crystal, system, method, remark, molecular adsorption energy (negative if bound) [eV]
clean (0001) surface of ruthenium, "bis(ethylcyclopentadienyl)ruthenium adsorbed on a full inhibitor layer of butyltrihydroxysilane (bound by Si(nBu)(OH)3 → SiC4H11O3* + ½ H2; 5.1 per nm²), 1.57 nm² supercell", optB88-vdW//r2SCAN+rVV10, not checked against measurements, -0.87
bare amorphous HfO₂ surface, "tetrakis(dimethylamido)hafnium adsorbed on a full inhibitor layer of aniline (bound by aniline → C6H6N* + H*; 1.7 per nm²), 1.19 nm² supercell", ωB97M-V//r2SCAN+rVV10, not checked against measurements; one patch of a glass that a learned potential made, -1.96